Calculated properties

Formula	Space group	Method	Remark	Mass density [g/cm3]	Average nearest-neighbour interatomic distance [Å]	Lattice parameter along the a axis [Å]	b-axis length [Å]	Unit-cell parameter c [Å]	Average distance d_avg from Te to the 4 nearest atoms [Å]
Mg2Mn2TeSe3	Fmm2	DFT (PBEsol)	not the ground state	4.056	2.552	8.485	8.518	11.85	2.726